[DFT-PBE] HfTiSe2Te2, two-dimensional crystal, +1.2% in-plane uniaxial strain perpendicular to the shortest lattice vector: resulting in-plane strain in the transverse direction = -0.405 %
[DFT-PBE] RbCa4AsO3 (P-6m2), +0.8% uniaxial strain along [0001]: a = 7.424 Å, cell length c = 4.754 Å, density ρ = 2.699 g/cm^3, mean nearest-neighbour distance = 2.400 Å, shortest O–neighbor distance in the first coordination shell = 2.189 Å, maximum first-shell O–neighbour separation r_max = 2.240 Å